DFT results

Within r2SCAN+rVV10, an isolated slab with 6 metal-atom layers built from bulk antipolar Pbca Hf0.5Zr0.5O2 in the (010) orientation (Miller indices referred to a 10.0 × 5.2 × 5.1 Å cell, alternating Hf and Zr planes, 2 O replaced by NH per 51 Å² cell on each surface) (remark: not checked against measurements; the bare film is only metastable; sensitive to the arrangement of H) is found to have an ionization energy shift with respect to the bare film (referenced to the bulk band edge, average of both faces) of -0.85 eV.